Calculated properties

Pt6Al5In3Si in R3; PBEsol; formation enthalpy: -0.72 eV atom⁻¹
half-Heusler HfPbPt; PET-MAD-S 1.6 (machine-learned potential); formation enthalpy: -0.76 eV atom⁻¹
Al2HfO9Sr3 in P-3m1; PBEsol; formation enthalpy: -2.93 eV atom⁻¹
CaCu4Ni2 in I4/mmm; vdW-DF-cx (remark: doubtful: it includes the strain energy of another functional's geometry); formation enthalpy: -0.04 eV atom⁻¹
δ-AlLiO2; LAK (remark: doubtful: it includes the strain energy of another functional's geometry); formation enthalpy: -2.97 eV atom⁻¹ [experiment: AlLiO2 (phase not stated): formation enthalpy -1189.6 kJ/mol (298 K)]
MgLa3Zn4 in R-3m; HSE06 (remark: doubtful: it includes the strain energy of another functional's geometry); formation enthalpy: -0.30 eV atom⁻¹
Ca3In2Mg3 in P-62m; TM (remark: doubtful: it includes the strain energy of another functional's geometry); formation enthalpy: -0.19 eV atom⁻¹
AuPt3 in Pmmm; PBEsol; formation enthalpy: 0.06 eV atom⁻¹
Pt3ZnPb2 in Cmcm; optB88-vdW (remark: doubtful: it includes the strain energy of another functional's geometry); formation enthalpy: -0.19 eV atom⁻¹
HfSn3Ti3Zr2 in Amm2; r2SCAN+SOC; formation enthalpy: -0.47 eV atom⁻¹
La4Se5Y in I4/mmm; LDA (remark: doubtful: it includes the strain energy of another functional's geometry); formation enthalpy: -1.98 eV atom⁻¹
CoO6Sr2U in Fm-3m; HSE06; formation enthalpy: -2.73 eV atom⁻¹
B2C2HfSr in P-3m1; r2SCAN; formation enthalpy: -0.20 eV atom⁻¹
IrRh2Ti3 in P4/mmm; r2SCAN+D3(BJ); formation enthalpy: -0.86 eV atom⁻¹
BiIn3Te in P21/m; vdW-DF-cx (remark: doubtful: it includes the strain energy of another functional's geometry); formation enthalpy: -0.06 eV atom⁻¹
Ca3N6YZr2 in C2/m; r2SCAN+D3(BJ); formation enthalpy: -1.67 eV atom⁻¹
Ca4Mn5CuNi2As8 in Fmm2; PBEsol; formation enthalpy: -0.45 eV atom⁻¹
Cd2P3Sr2 in C2/m; HSE06; formation enthalpy: -0.80 eV atom⁻¹
Ni2PdPt2Ru in I-4m2; PBEsol; formation enthalpy: -0.01 eV atom⁻¹
Ge4MoSi4Ti2W in C222; BLYP (remark: doubtful: it includes the strain energy of another functional's geometry); formation enthalpy: 0.05 eV atom⁻¹
Pb4Sn4Te5Se3 in Cm; HSE06 (remark: doubtful: it includes the strain energy of another functional's geometry); formation enthalpy: -0.38 eV atom⁻¹
SrMg2Au in Cmcm; HSE06 (remark: doubtful: it includes the strain energy of another functional's geometry); formation enthalpy: -0.47 eV atom⁻¹
BrPoRh in C2/m; optB88-vdW; formation enthalpy: -0.44 eV atom⁻¹
Nb2Ni9Ti2Zr2 in P1; r2SCAN; formation enthalpy: -0.22 eV atom⁻¹